Calculated properties

- Nb6 S1 Te1 (Pm-3), superlattice, 1/1 stacking: LDA density of states within about 0.4 eV of the Fermi energy 0.553 states/eV per atom
- Ac2 Cl1 F1 H2 I2 (R3m), superlattice, 1/1 stacking: r2SCAN+D3(BJ) conduction-band effective mass 0.85 mₑ